{"formula": "Hf₃Co₂Li₃", "sg": "#189", "case": "at the lattice parameters of Hf₃Co₂Cu₃", "xc": "HSE", "calculated bandgap [eV]": 0.0}
{"formula": "BiInCl₆", "sg": "#148", "xc": "RS-DDH", "calculated bandgap [eV]": 4.2}
{"formula": "Sr3SiS", "sg": "Pm-3m", "xc": "r²SCAN", "calculated bandgap [eV]": 0.3}
{"formula": "WSnPtS₆", "sg": "#156", "xc": "LDA", "calculated bandgap [eV]": 0.0}
{"formula": "Pd₂NiGa", "sg": "#123", "xc": "GGA-PBEsol", "calculated bandgap [eV]": 0.0}
{"formula": "Ge4Sn4S2Te5Se", "sg": "P2/m", "xc": "SOGGA", "calculated bandgap [eV]": 0.0}
{"formula": "Na₂SnBr₄", "sg": "#65", "xc": "HSE", "calculated bandgap [eV]": 3.4}
{"formula": "SrScO₃", "sg": "#221", "xc": "HSE", "calculated bandgap [eV]": 0.0}
{"formula": "PbTaNO₂", "sg": "#123", "xc": "HSE06@PBE", "calculated bandgap [eV]": 1.4}
{"formula": "YNiGe₂", "sg": "#63", "case": "(010) biaxial strain, ε = +3%", "xc": "MS-B86bl", "calculated bandgap [eV]": 0.0}
{"formula": "Ta₃PdAu₂", "sg": "#123", "xc": "PBEsol+DMFT", "calculated bandgap [eV]": 0.0}
{"formula": "KPF6", "sg": "R-3", "case": "+3.6% shear strain between [0001] and [11-20]", "xc": "evGW0@r2SCAN", "remark": "doubtful: the cell may not be fully relaxed", "calculated bandgap [eV]": 13.2}
{"formula": "MgAt2", "sg": "P-3m1", "xc": "HSE06+D3", "calculated bandgap [eV]": 3.2}
{"formula": "C₁₄H₁₆N₂Se₆", "sg": "#2", "case": "under 4 GPa pressure", "xc": "HSE06+D3(BJ)", "calculated bandgap [eV]": 1.3}
{"formula": "NaGaCl₃Br", "sg": "#1", "xc": "DD-RSH-CAM", "calculated bandgap [eV]": 7.3}
{"formula": "Ru2CuAl4", "sg": "I4/mmm", "xc": "r²SCAN", "calculated bandgap [eV]": 0.0}